[TM] Pt₃TeSe₄S (Cm) (remark: doubtful: it includes the strain energy of another functional's geometry): ΔH_mix relative to Pt₃TeS₅ (Cm) and Pt₃TeSe₅ (Cm) = 2.646 meV atom⁻¹
[TM] Pt3TeSe3S2 (Cm) (remark: doubtful: it includes the strain energy of another functional's geometry): ΔH_mix relative to Pt₃TeS₅ (Cm) and Pt₃TeSe₅ (Cm) = 6.708 meV atom⁻¹